First-principles data

| compound | space group | system | method | remark | result |
|---|---|---|---|---|---|
| diamond cubic Si | Fd-3m | H-C pair (H(i)–C(i)), in its lowest form at each charge | r2SCAN | - | P_min (q = +1, EF at VBM), lowest principal value of the elastic dipole tensor Pij (P > 0 for expansion) -2.3 eV; middle eigenvalue of the elastic dipole tensor, charge state +1, EF at the valence band maximum (positive for lattice expansion) 7.0 eV; largest principal elastic dipole component, q = +1, Fermi level referenced to and set at the VBM (positive sign for lattice dilation) 15.7 eV |
| F-covered Ru(0001) (1.0 F atoms per nm² on the terrace) | - | etch step *Ru + *F → RuF(g) (the Ru is an adatom, and takes F from the terrace), 1.01 nm² cell | RPBE//r2SCAN+rVV10 | not checked against measurements; its electronic state is in doubt; the saddle may be that of another motion | kinetic barrier 0.08 eV; reverse activation energy from the adsorbed products -0.02 eV |
| SiO2 | P3121 | α-quartz structure, in biaxial tension in (0001), equal strains in the plane, free along its normal | r2SCAN | not checked against measurements; approximate; only a few wavevectors were tested | ideal strength (true stress, limited by phonon instability) 50.1 GPa; critical biaxial engineering strain εc for the first instability 33.9 % |
| low-density amorphous InGaZnO4 (5.53 g/cm³) | - | 14 non-hydroxyl O atoms (those within 4 Å of the defect) at interstitial H (charge -1; as a hydroxyl; nearest metals In at 2.6 Å, Ga at 2.6 Å, Ga at 3.1 Å, In at 3.3 Å and Ga at 3.4 Å) | r2SCAN | not checked against measurements; a learned potential made the glass; metals trap two of the electrons, and in HSE06 such forms are almost never as stable as charge +1; without the cell's charged background, about 0.2 eV higher per unit of positive charge | site-averaged initial-state O 1s CLBE shift relative to the same sites without the defect -0.02 eV |
| amorphous Al2O3 with 7.2 OH per nm² | - | Mo(CO)6 adsorbed on a full inhibitor layer of butylphosphonic acid (bound by BuPO3H2 + OH* → PC4H10O3* + H2O; 5.4 per nm²), less one molecule per cell,, 1.11 nm² cell | transition-state theory on HSE06-D3(BJ)//r2SCAN+rVV10 | not checked against measurements; one patch of a glass that a learned potential made; the reference layer relaxed to a lower form; the slab has a lower form; with estimated vibrations | Arrhenius Ea for molecular desorption at 250 °C 0.51 eV; log10(k_des/s⁻¹) for molecular desorption at 150 °C 10.4; log10(k_des/s⁻¹) for molecular desorption at 250 °C 11.5; log10(k_des/s⁻¹) for molecular desorption at 350 °C 12.3 |
| OH-terminated amorphous HfO2 (6.7 OH nm⁻²) | - | reaction [C4H9N]H* + HfCp(NMe2)3 → [C4H9N]Hf(C5H5)(NMe2)2* + HNMe2 (HfCp(NMe2)3 = (cyclopentadienyl)tris(dimethylamido)hafnium) at a full inhibitor layer of butylamine (bound by BuNH2 + OH* → C4H10N* + H2O; 4.2 per nm²), 1.19 nm² cell | rev-vdW-DF2//r2SCAN+rVV10 | not checked against measurements; a higher saddle may lie on the way; one patch of a glass that a learned potential made | TS energy relative to separated reactants 2.44 eV; activation barrier from the adsorbed state 3.19 eV |
| (0001) surface of β-Si3N4 terminated by F (6.0 nm⁻²) and NH (6.0 nm⁻²) | - | etch step (*N)2(*NH)SiF + CH3F(g) → (*N)2SiF2 + *NH(CH3) (CH3F breaking the Si-N back bond (to *NH)), 1.50 nm² cell | transition-state theory on HSE06-D3(BJ)//r2SCAN+rVV10 with a ωB97M-V cluster correction | r2SCAN+rVV10 missed its lab check on barriers; a lower path may exist | log10 of the forward rate per vacant site (s⁻¹) from the gas at a reactant partial pressure of 1 Torr and 25 °C -60.9; log10 of the forward rate per vacant site (s⁻¹) from the gas at a reactant partial pressure of 1 Torr and 250 °C -34.2; log10 of the forward rate per vacant site (s⁻¹) from the gas at a reactant partial pressure of 1 Torr and 600 °C -19.8; log10 of the elementary-step rate constant in s⁻¹ from the adsorbed state at T = 25 °C -55.7; log10 of the elementary-step rate constant in s⁻¹ from the adsorbed state at T = 250 °C -27.2; log10 of the elementary-step rate constant in s⁻¹ from the adsorbed state at T = 600 °C -11.9 |